Calculated properties

rev-vdW-DF2 predicts that tellurite (TeO₂) (+1.6% [001] uniaxial strain) has an electron effective mass of 0.52 m_e. DFT-r2SCAN gives ordered Al₀.₇₅Ga₀.₂₅O (No. 5) (under biaxial strain of +1% in the (001) plane) (remark: doubtful) an electron effective mass of 0.87 m_e. rSCAN gives TiSi₂O₆ (No. 5) (+1.2% [010] uniaxial strain) (remark: doubtful) an electron effective mass of 6.28 m_e. mBJ predicts that LuScCu2O2Se2 (P4mm) has an electron effective mass of 1.48 m_e.